Compound  Space group  Case  Theory  Result
zinc-blende GaSb  F-43m  (110) surface  RPA, on RPBE's structures  OH adsorption energy (RPA) 0.30 eV
Pd2Ag2Al(0 0 1)  I4/mmm  -  RPA, on RPBE's structures  OH adsorption energy (RPA) 0.40 eV; RPA adsorption energy of O 1.96 eV; RPA relative adsorption energy E_ad(O) − E_ad(OH) 1.56 eV
Nb2SnC MAX phase  P63/mmc  (0001) surface, sites: 1  RPA, on RPBE's structures  OH adsorption energy (RPA) -2.12 eV
1T-IrTe2(0001)  -  -  RPA, on RPBE's structures  OH adsorption energy (RPA) 0.80 eV
HfRhCu2(1 1 2)  I4/mmm  -  RPA, on RPBE's structures  OH adsorption energy (RPA) -1.25 eV; RPA adsorption energy of O -0.97 eV; RPA relative adsorption energy E_ad(O) − E_ad(OH) 0.28 eV
NbRh4In3  I4/mmm  (001) surface  RPA, on RPBE's structures  OH adsorption energy (RPA) -0.06 eV; RPA adsorption energy of O 0.81 eV; RPA relative adsorption energy E_ad(O) − E_ad(OH) 0.87 eV
rock-salt LaSb(1 0 0)  -  -  RPA, on RPBE's structures  OH adsorption energy (RPA) -0.08 eV
Y2Sc3Rh2(0 0 1)  C2/m  -  RPA, on RPBE's structures  OH adsorption energy (RPA) -2.72 eV; RPA adsorption energy of O -3.62 eV; RPA relative adsorption energy E_ad(O) − E_ad(OH) -0.90 eV